{"compound": "orthorhombic TiNb2Ir5", "space_group": "Pbam, No. 55", "method": "r²SCAN", "DOS at the Fermi level [per eV per atom]": 0.54}
{"compound": "orthorhombic SrEuCu2Sn4", "space_group": "Amm2, No. 38", "method": "r²SCAN", "DOS at the Fermi level [per eV per atom]": 0.36}
{"compound": "Ba2MnPd3As4", "space_group": "P-4m2", "method": "r²SCAN", "DOS at the Fermi level [per eV per atom]": 0.40}
{"compound": "cubic PtAlGe", "space_group": "F-43m, No. 216", "method": "r²SCAN", "DOS at the Fermi level [per eV per atom]": 0.34}